DFT results

AuCuBi2O2S2 [P-4m2], on the lattice of AgCuBi2O2S2 / r2SCAN+D3(BJ) / average electron effective mass: 0.28 m_0
LiBa4Bi3O12 [Im-3m], +2% uniaxial strain along [111] / DFT-HSE06 / unit cell dimension a: 8.512 Å / density: 7.409 g cm⁻³ / mean nearest-neighbour (NN) spacing: 2.248 Å / shortest center-to-vertex distance in the Ba coordination polyhedron: 2.971 Å / longest Ba bond length in the first coordination shell: 3.071 Å / average transverse strain: -0.482 %
litharge (OPb), strained +6.75% in shear between [100] and [001] / vdW-DF-cx / average electron effective mass: 0.31 m_0
GaSbSc₂ [Cmcm], under uniaxial strain of -2.4% in the [001] direction / DFT-HSE06 / DOS near E_F (about ±0.2 eV): 0.341 states/eV per atom
Fe₇Pd₉ [I4/mmm], (110)-plane biaxial strain: +1% / SevenNet-l3i5 (machine-learned potential) (remark: not the ground state; doubtful: it relaxed to a cell whose proportions differ from the given one's by over 8%) / V/N: 14.3 Å³ per atom
Al₂CuPSe₂ [I4̄m2] / PET-MAD-S 1.6 (machine-learned potential) / V/N: 21.2 Å³ per atom
As₃NbSc₂ [I4/mmm] / PET-OMat-S (machine-learned potential) (remark: without LO-TO splitting) / highest optical phonon frequency at Γ: 259 1/cm
Rh8Ge [I4/mmm] / DFT-r2SCAN / second-order elastic constant C33: 366.5 GPa / second-order elastic constant C44: 132.1 GPa / ν (Hill average): 0.338 / longitudinal sound velocity v_l (polycrystalline): 5.709 km/s / transverse wave speed c_T in a polycrystalline solid: 2.824 km/s / elastic Debye temperature θ_D: 393.7 K
FeAl6Ge2 [P-62m] / DFT-r2SCAN / ΔH_f: -0.03 eV per atom
AsF₅Fr₂O [I4mm] / B3LYP / calculated bandgap: 5.34 eV
C6H2B2Cl2O4 [P-1], at 4 GPa / HSE06+D3(BJ) / lowest optical-branch frequency at the BZ center (negative for an imaginary mode): 92.64 1/cm
CaN₂Si [P4/nmm] / DFT-PBEsol (remark: without LO-TO splitting) / highest optical phonon frequency at Γ: 957 1/cm
FeGa₅Lu [P4/mmm] / OFR2 / DOS near E_F (about ±0.2 eV): 0.428 states/eV per atom
AgAl₂AuS₄ [P222₁], in the AgAuGa₂S₄ lattice / DFT (LDA) / average electron effective mass: 0.18 m_0
BaFeO₅Sr₂ [Immm], non-spin-polarized / SCAN+rVV10 / calculated bandgap: 0.00 eV
Ag₃AsK₃Sb [R3m], under 3 GPa / evGW0@PBEsol / calculated minimum direct band gap: 1.508 eV / median of the optical transition energies: 3.485 eV
AlGaS₃ [Pmm2] / DFT-PBEsol / V/N: 21.5 Å³ per atom
ordered Hf₀.₅Zr₀.₅Se₂ [P2/m] / RPA@r2SCAN / ΔH_f: -1.49 eV per atom
AgIn₂Ni [P3m1], under 8 GPa / DFT-r2SCAN / dilatation ΔV/V: -8.503 %
C₂₄H₁₄N₂O₂Se₂ [P2₁/c] / revTPSS / calculated bandgap: 1.02 eV
IrPtRu₄W₂ [C2], Amm2 configuration / PET-MAD-S 1.6 (machine-learned potential) / V/N: 14.2 Å³ per atom
Cd3Be2STe4 [Cm], +4.5% shear strain between [010] and [100] / r2SCAN+D3(BJ) / direction-averaged hole mass m_h (harmonic mean): 0.322 m_0 / E(ε) − E(0): 2.803 meV atom⁻¹ / shear component of the stress tensor: 0.736 GPa
Al₆Cr₆Mn [Immm] / WC (remark: doubtful) / spin polarization around the Fermi energy: 8.99 %
L12 Fe₃Pt [Pm3̄m] / DFT-PBEsol / average v_F: 3.200 10⁵ m/s / spin polarization around the Fermi energy: -46.13 % / maximum spin magnetic moment on a single atom: 2.688 μB; vs measured: ordered moment = 2.7 μB (Cu3Au type, for Fe, 4.2 K, atomically ordered)